At the PBEsol+U level, neutral antisite sulfur on the nickel sublattice (SNi) (site 1 of 2) in tavorite LiNiSO₄F (32-atom supercell) shows a total magnetic moment per cell of 0.000 Bohr magnetons and a highest spin magnetic moment among all atomic sites of 1.785 Bohr magnetons.
At the r²SCAN level, Cd₂Hg₄Zn₆Te₅Se₇ in C2, no. 5 shows a mean Se–neighbor distance (4 nearest neighbors) of 2.574 Å and a mean Te–neighbor distance (4 nearest neighbors) of 2.741 Å.
Measurements on bulk Ti2Rh (phase not stated) find a band gap of 0 eV (a metal, no gap). At the GGA-PBEsol level, Ti₂Rh(001) in I4/mmm, no. 139 (film thickness 9.7 Å) shows a calculated E_g of 0.00 eV.
At the MS1 level, LaAl₃O₆(001) in C2/c, no. 15 (film thickness 10.9 Å) shows an ionization energy of 6.02 eV.
At the GGA-PBEsol level, Ni substituting for Ir in IrAg2CuAl4 in P3m1 (1 in 4) shows a density of states N(E) averaged over approximately E_F ± 0.4 eV of 0.233 states/eV per atom.
At the HSE level, SrPbTi6O14 in Pm shows a calculated E_g of 3.07 eV.
At the HSEsol level, ZnGeO₃ ilmenite(10-11) (film thickness 8.2 Å) shows a conduction band minimum below the vacuum level of 4.79 eV.
At the AM05 level, an iridium dopant on a lead site (IrPb) in tetragonal PbTiO₃ in P4mm, no. 99 (substitution level 1/8) shows a total magnetic moment per cell of 1 Bohr magnetons and a highest spin magnetic moment among all atomic sites of 0.685 Bohr magnetons.
According to r²SCAN, a neutral arsenic monovacancy (VAs) in BaMnAs₂O₈ in C2/m, no. 12 (supercell size: 36 atoms, reference: pure elements) (remark: not the ground state) has a formation energy E_f of 8.31 eV.
According to HSE, a phosphorus dopant on a sulfur site (PS) (next to 1 Cu and 3 Sc) in YSc₄CuS₈ in R3m, no. 160 (substitution level 1/16) (remark: doubtful: it includes the strain energy of another functional's geometry) has a substitution energy of 3.16 eV.
At the AM05 level, a neutral indium monovacancy (VIn) (site 2 of 3) in PdIn₆ in P4/mmm, no. 123 (palladium-rich, 28 atoms/cell) (remark: doubtful: it includes the strain energy of another functional's geometry) shows a formation energy E_f of 0.39 eV.
According to TM, Sc4SeS3Te2 in Cm (remark: doubtful: it includes the strain energy of another functional's geometry) has an enthalpy of formation of -1.65 eV atom⁻¹.